Simulation summary

monoclinic tungstic oxide in P21/c, C_W center | r2SCAN with HSE06 band edges | most positive stable charge: 2 e | lowest charge state that is stable: -2 e
orthorhombic YPtAl in Pnma, DFT-r2SCAN optimised structure, b_0 < a_0 < c_0 | PBEsol + Boltzmann transport with a constant relaxation time (remark: the same calculation in r2SCAN missed its lab check on Hall coefficients for a constant mean free path; the mean Hall coefficient's sign depends on the scattering that is assumed) | ordinary R_H (B ∥ a, B → 0, 295 K): 3.64 ×10⁻¹⁰ m³/C | ordinary R_H at 295 K (H ∥ b, low-field limit, negative if electron-like): 0.779 ×10⁻¹⁰ m³/C | initial slope dρ_H/dB of the ordinary Hall resistivity at 295 K for B ∥ c (negative if electron-like): 4.39 ×10⁻¹⁰ m³/C | ordinary R_H at 295 K (low-field limit, directional average, negative if electron-like): 2.93 ×10⁻¹⁰ m³/C